Zr$_2$PdN in Cmcm was studied in r²SCAN, where its root-mean-square Fermi velocity equals 3.28 10⁵ m/s and its ratio of the highest to the lowest plasma frequency equals 1.29.
1T-TaSe2 in P-3m1 was studied in r²SCAN, where its root-mean-square Fermi velocity equals 5.89 10⁵ m/s and its mean plasma frequency within the layers in r2SCAN equals 5.21 eV.